amorphous In-Ga-O with In:Ga = 2:1, O atom (neighbours Ga at 1.86 Å (which has 4 O), In at 2.12 Å (6 O), In at 2.14 Å (5 O); 2.58 Å from the defect) at interstitial H (charge -1; as H on metal; nearest metals In at 1.8 Å, In at 1.8 Å, Ga at 3.0 Å, Ga at 3.1 Å and In at 3.3 Å) by r²SCAN ΔSCF (remark: not checked against measurements; a learned potential made the glass; usually not the lowest form at this charge; without the cell's charged background, about 0.2 eV higher per unit of positive charge) -> O 1s chemical shift in binding energy, referenced to the average of all O sites in the defect-free film -0.68 eV
Al3 Nb1(1 0 1) slab (I4/mmm), D022 structure, 17.5 Å slab, with a stepped cut in a cell of 5.07 × 7.42 Å at 73°, for the outermost Al atom by r2SCAN (remark: r2SCAN probably overstates the clean faces' magnetism) -> Bader effective charge Q -0.10 e, nearest-neighbour Al-Al distance 2.666 Å, site-resolved magnetic moment 0.00 μB
clean Ir(111), loss peak (mostly the Ir-H stretch of IrH bonded to 9 Ir) in the infrared difference spectrum (after less before, reacting groups only, field normal to the surface, 20 cm-1 line width) of the step C5H5* + H* → CpH (earlier: CpH dissociates at a bond to H), cell area 1.0 nm² by r²SCAN+rVV10 (remark: such values missed their lab check in r2SCAN+rVV10; the product may have lower forms) -> harmonic vibrational frequency 2180 cm⁻¹
single Li adatom on freestanding graphene with one C vacancy, lattice expanded 2% in both in-plane directions by RPBE on r²SCAN+rVV10 geometries (remark: the same calculation in r2SCAN+rVV10 missed its lab check) -> energy of the most strongly bound site measured from the adatom state on the pristine sheet -1.43 eV, energy change from an adatom on the pristine sheet to the transition state for crossing the sheet 1.01 eV
Pca2₁ ZrO2 with 6.25% Er on cation sites, compensated by vacancies on 1.56% of O sites, coherent with the (111) plane of the polar phase at +2% biaxial strain, in its own most stable orientation, one SQS supercell (Zr30Er2O63) by LDA (remark: not checked against measurements) -> ΔE relative to the polar Pca2_1 film 0.0 meV per formula unit
amorphous oxide with a metal composition of In:Ga:Zn = 5:1:6, O atom (bonded to 2 In and 1 Ga; 3.94 Å from the defect) at an O vacancy with one H 3.7 Å away (charge -1; as H on metal; the missing O was bonded to 2 In and 2 Zn; the metals nearest to the vacant site are Zn at 1.8 Å, In at 2.0 Å, Zn at 2.3 Å, In at 2.7 Å and In at 3.4 Å) by r2SCAN (remark: not checked against measurements; a learned potential made the glass; it may ionize in a larger cell; metals trap two of the electrons, and in HSE06 such forms are almost never as stable as charge +1; without the cell's charged background, about 0.2 eV higher per unit of positive charge; with the core hole its sign may differ) -> O 1s binding energy shift in the initial-state approximation, relative to the O mean in the pristine film -0.38 eV, initial-state ΔBE(O 1s) vs. the same atom without the defect -0.15 eV
zircon (ZrSiO4), magnesium interstitial, each chemical potential set to the energy per atom of the pure element by r²SCAN with HSE06 band edges (remark: a lower state may be missing; not checked against measurements) -> formation energy ΔE_f with the Fermi level at the center of the bandgap -0.51 eV, most stable charge state with the Fermi level at midgap 2 e
diffusion of the pair of substitutional In and a vacancy on Al sites along the Σ5 (310)[001] symmetric tilt grain boundary in L12 Al3Sc by r2SCAN (remark: not checked against measurements) -> energy barrier to migration along [001] 1.38 eV, energy barrier to migration along [1-30] 2.28 eV, excess migration barrier over bulk for the easiest direction 0.23 eV, migration barrier in the easiest direction minus the bulk's, plus the segregation energy -1.10 eV
SiH3N(CH3)2 adsorbed on Si-terminated Mo3Si(110) precovered with 3.7 N(CH3)2 per nm², 1.35 nm² cell by r²SCAN+rVV10//rev-vdW-DF2 (remark: the same calculation in rev-vdW-DF2 missed its lab check on clean surfaces; the layer rearranges into a higher form than its reference, and a lower one may exist; the search may have missed a lower arrangement of the layer) -> ΔE_ads (negative for stable adsorption) -1.54 eV, change in E_ads with respect to the pristine surface (positive = less strongly bound) 0.92 eV
W(110) with 0.9×10¹⁴ F/cm² on its terrace, etch step *WO2F + *F → WO2F2(g) (the W is an adatom, and takes F from the terrace), 1.13 nm² surface cell by transition-state theory on RPBE//r²SCAN+rVV10 (remark: not checked against measurements; a higher saddle may lie on the way; the products lie above the transition state; the saddle may be that of another motion) -> lg(k/s⁻¹) for passage over the barrier at 25 °C 11.0, lg(k/s⁻¹) for passage over the barrier at 250 °C 11.7, lg(k/s⁻¹) for passage over the barrier at 600 °C 12.0
a-ZrF4, reaction Zr(CO)* + CO(g) → Zr(CO)2* at a top Zr atom (originally bonded to 6 F), 1.39 nm² surface cell by rev-vdW-DF2//r²SCAN+rVV10 (remark: not checked against measurements; one site of one small amorphous model) -> energy of reaction for ligand uptake -0.30 eV
hydroxylated m-ZrO2(001) with 7.5 bridging OH/nm², band of the O-H stretch of weakly hydrogen-bonded OH bonded to two Zr (one mode per cell) at the reacting site after the step O-H* + MoO2Cl2 → O-MoO2Cl* + HCl, cell area 1.1 nm² by r²SCAN+rVV10 (remark: such values missed their lab check in r2SCAN+rVV10; the product may have lower forms) -> harmonic vibrational frequency 3709 cm⁻¹, harmonic frequency with H replaced by D 2700 cm⁻¹
Ge(110), with one H on each top Ge atom, etch step (*Ge)(*GeH)GeF2 + HCl(g) → (*GeH)GeClF2 + *GeH (HCl breaking the Ge-Ge back bond; once the site has reacted with 1 HF), 1.36 nm² cell by HSE06-D3(BJ)//r²SCAN+rVV10 (remark: not checked against measurements) -> initial-state adsorption energy E_ad (negative for binding) -0.30 eV, E_rxn (product minus isolated reactants) -0.66 eV
(101) face of α-cristobalite (SiO2) bearing 4.9 single silanols (≡Si–OH) per square nanometre, reaction O-AlMe2* + iPrOH → O-AlMe(OiPr)* + CH4 (co-reactant's ligand exchange; following O-H* + AlMe3 → O-AlMe2* + CH4; the grafted Al is bonded to one O and one OH of the surface), 1.63 nm² supercell by RPBE//r²SCAN+rVV10 (remark: not checked against measurements) -> reactant E_ad (negative for exothermic adsorption) -0.33 eV, reaction energy from separated reactants to separated products -1.06 eV, energy of the separated products relative to the separated reactants for the best site identified -1.61 eV, energy change on going from infinitely separated reactants to surface-bound products, before any desorb -0.90 eV, ΔE_des (gaseous product) -0.16 eV
sublimation 1/2 In2(C8H18As)2(Et)4(s) → InAsC12H28(g) (C8H18As has SMILES CC(C)(C)[As-]C(C)(C)C), 2 formula units per primitive cell of the P2/c molecular crystal by rev-vdW-DF2 (remark: this method missed its lab check on differences between like compounds; this functional's sublimation energies depend on the pseudopotentials) -> sublimation enthalpy ΔH_sub at 298 K 161.8 kJ/mol
Si (Fd-3m), Cd on Si's site at the Frank partial of interstitial type, Burgers vector 1/3⟨111⟩, line along ⟨110⟩, fault plane (111), core structure: 5/7 ring, with every atom fourfold, one defect per 15.4 Å of line by r2SCAN -> Cd nearest-neighbour distance at the dislocation core (q = 0) 2.51 Å, Loewdin partial charge of the cadmium atom at the dislocation core, for overall defect charge 0 1.18 e, distance of the lowest-energy site from the dislocation core centre, charge state 0 2.4 Å, percentage excess in Voronoi volume, in the pristine core, at its preferred site in charge state 0 5.0 %
amorphous In-Zn-O with In:Zn = 1:5, Zn atom (bonded to 4 O; 3.73 Å from the defect) at an O vacancy holding two H (charge +2; as one H on metal and a hydroxyl; the missing O was bonded to 2 In and 2 Zn; nearest metals Zn at 1.9 Å, Zn at 1.9 Å, In at 2.6 Å, In at 2.9 Å and Zn at 3.3 Å) by r2SCAN (remark: such values missed their lab check; a learned potential made the glass) -> ⁶⁷Zn C_Q 37.2 MHz, quadrupole asymmetry parameter η 0.41
reaction Mo(C6H6)2* → Mo(cyclo[CCHCHCHCHCH])(C6H6)* + H* on Mo/Si-terminated tetragonal MoSi2(110) by r²SCAN+rVV10//rev-vdW-DF2 (remark: this method puts whole depositions too far uphill) -> reaction energy with each species adsorbed separately -1.85 eV
hydrogenated amorphous SiC with 42 atomic percent hydrogen (simulated as Si40C44H60), reaction Si-CH3 + H2S → Si-SH + CH4 of one molecule with one Si-CH3 bond, attack at Si in 4-fold C coordination, breaking a typical 1.86 Å bond to C, which has 3 H and 1 Si nearest neighbors and bond angles of 107°, 113° and 114° with that bond by transition-state theory on r²SCAN+rVV10 (remark: not checked against measurements; the glass is a bond-switching model; the highest of 2 saddles; no tunnelling or back reaction) -> log10(A/s⁻¹) at 900 °C (ZPE term included in A) 12.4
bare Cu(111), Cl atom (bonded to C, and to Cu of the surface) of intact adsorbed CH3Cl, coverage 1.14 per nm² by r²SCAN on r²SCAN+rVV10 geometries -> ground-state q_Bader(Cl) -0.29 e, final-state Bader charge of Cl, including the core-hole charge 0.15 e, adsorbate Bader electron gain in the core-hole state (overstates charge transfer) 0.51
amorphous In-Zn-O with In:Zn = 1:1, In atom (bonded to 5 O at 2.09 to 2.19 Å), no defects, quench #6 by r2SCAN (remark: such values missed their lab check, which had only other elements; a learned potential made the glass) -> C_Q(¹¹⁵In) 325 MHz, quadrupole asymmetry parameter η 0.07
Ru migration along the Σ5 (310)[001] symmetric tilt grain boundary in fcc Rh by PBEsol (remark: the same calculation in r2SCAN missed its lab check; may depend on the cell's width) -> E_m of the Ru interstitial/interstitialcy along [1-30] 0.49 eV
adsorbed CH3C(C)CH → adsorbed CH2C(C)CH + adsorbed H on θ-CuAl2(101) with Al/Cu termination by harmonic transition-state theory on RPBE//rev-vdW-DF2 -> log₁₀ of the forward rate constant k_f (s⁻¹) at 200 °C -1.9, log₁₀ of the forward rate constant k_f (s⁻¹) at 300 °C 0.6, log₁₀ of the forward rate constant k_f (s⁻¹) at 400 °C 2.4, log10 of the reverse reaction rate per site in s⁻¹ at unit coverages and 300 °C 6.1
diamond (C), substitutional oxygen dopant, net spin moment: 1 μB for charge +1, 0 μB for charge 0 by HISS (remark: the spin is unsure; may be a broken-symmetry spin state; the carrier changes its orbital on the way; such barriers missed their lab check, and real ones can be far lower) -> ΔE_b for e⁻ capture (Marcus), initial charge state +1 1.38 eV
hydrogen interstitial near the interface between orthorhombic Hf0.5Zr0.5O2(100) and amorphous SiO2, at a depth of 6.2 Å inside orthorhombic Hf0.5Zr0.5O2 measured from interface 2, with 1 O bond(s) in the +1 charge state and 1 Hf plus 1 Zr bonds in the -1 charge state by HSE06 (remark: one site in one model; the H stays a proton, with its electrons on the stack's own atoms) -> total spin magnetic moment (q = 0) 1 μB, distance from the H atom to its nearest bonded neighbor, O, in the 0 charge state 1.004 Å, q_IAO(H), charge state 0 0.30 e, Hirshfeld spin moment of the Zr atom carrying the most spin, charge state 0 0.41 μB
diffusion of the interstitial C along the (114)[1-10] symmetric tilt grain boundary in C11b WSi2 by r2SCAN (remark: not checked against measurements) -> energy barrier to migration along [1-10] 1.72 eV, energy barrier to migration along [22-1] 1.72 eV, excess migration barrier over bulk for the easiest direction 0.84 eV, migration barrier in the easiest direction minus the bulk's, plus the segregation energy -2.10 eV
Si2 V1 (P6222), substrate-free layer, 1.48 nm thick, parallel to the (0001) plane, 7-layer slab by PBEsol on rescaled r²SCAN geometries -> maximum atomic magnetic moment 1.02 μB, lowest site magnetic moment (largest moment taken as positive) -0.01 μB, sum of local magnetic moments per 21-atom cell 2.34 μB
pristine anatase TiO2(101), ordered monolayer of the thiol C6H5F9S (R-SH → RS* + H*, R = 1H,1H,2H,2H-perfluorohexyl, H* on a surface anion), 2.07 molecules per square nanometre, with 2 in the computational cell by BEEF-vdW on rev-vdW-DF2 geometries (remark: this kind of calculation missed its lab check; such changes were mostly too negative; protons moved, so the layer isn't quite the equation's product) -> surface-dipole contribution to the work function change on coating (vacuum-level step, no band bending) -0.72 eV
an SnS-type monolayer of Ge2SSe (Ge and S above, Ge and Se below), uniform polarization reversal at fixed lattice by PBEsol (remark: not checked against measurements) -> polarisation switching barrier 60.71 meV per 4-atom cell
α-PdCl2(110), reaction Pd* + 2 Cl* + THF(g) → Pd vacancy + PdCl2(THF)(g) at a top Pd atom (originally bonded to 4 Cl), 1.55 nm² cell by RPBE//r²SCAN+rVV10 (remark: not checked against measurements) -> overall reaction energy, normalised to the number of atoms removed 1.64 eV
clean Ta(110), surface Ta atom (bonded to 10 Ta, and to 2 Cl of the adsorbate; 0.1 Å above the adsorbate-free surface's top heavy atom) beside the adsorbed product of the step HfCl4 → HfCl3* + Cl*, surface coverage 0.81 nm⁻² by r²SCAN on r²SCAN+rVV10 geometries (remark: the product may have lower forms) -> ground-state q_Bader(Ta) 0.18 e, final-state Bader charge of Ta, including the core-hole charge -0.49 e
N1 Ta1 (P-62m), scandium diffusing by the vacancy mechanism, on the Ta sublattice, in a pair with one Ta vacancy by r2SCAN (remark: this method missed its lab check; may not be converged with the cell's size) -> E_a for diffusion at constant c_v 4.25 eV